Calculated properties

Compound, System, Theory, Remark, Result
SrO in the rock-salt structure with Mg occupying 1 of the 16 Sr sites in the cell, "stress-free R3m crystal, a ≤ b ≤ c along the pseudocubic cell edges", GGA-PBEsol, the same calculation in r2SCAN+rVV10 missed its lab check, soft-mode frequency along the a axis 204 cm^-1; frequency of the soft mode polarized along b 204 cm^-1; polar soft-mode frequency ωSM along c 204 cm^-1; Δε_soft/ε_ion along a 0.24; relative weight of the soft mode in the phonon part of the permittivity (E ∥ b) 0.24; relative contribution of the soft mode to the lattice dielectric constant along c 0.24
Ge–Ge bond oxidation by H2O2 in water (GeH(GeH3)(SiH3)-GeH3 cluster model of SiGe), "3 extra explicit waters, c(etchant) = 1 mol/L, oxidation in one step", ωB97M-V/C-PCM//B3LYP-D4, this method missed its lab check; ωB97M-V's barriers for Ge and SiGe are far above those from measured etch rates, log10(k_Eyring/s⁻¹) per bond at 25 °C with 1 mol/L etchant -18.0